DFT results

With MEAM (force field), we obtain for 2H-carborundum (started as wurtzite) a C44 of 104.0 GPa, an energy relative to the P63mc phase of 2.56 meV per atom, a Hill-averaged Poisson ratio of 0.238, a calculated Vickers hardness (empirical relation) of 21.96 GPa, an isotropic aggregate VP of 11.47 km s⁻¹ and a transverse acoustic velocity vT in polycrystalline form of 6.724 km s⁻¹. Experimentally, SiC (phase not stated) has a Poisson's ratio of 0.17 (single crystal), a Vickers hardness of 25 GPa (ceramic), a longitudinal speed of sound of 13.06 km/s (approximate) and a transverse speed of sound of 7.5 km/s (ceramic, 298 K, hot-pressed). Calculations on ordered AlAs0.75P0.25 in P-43m, No. 215 with r²SCAN yield a C44 of 60.05 GPa, a Hill-averaged Poisson ratio of 0.256, a calculated Vickers hardness (empirical relation) of 7.011 GPa, an isotropic aggregate VP of 6.474 km s⁻¹, a transverse acoustic velocity vT in polycrystalline form of 3.706 km s⁻¹ and a Debye characteristic temperature from elastic data of 435.3 K.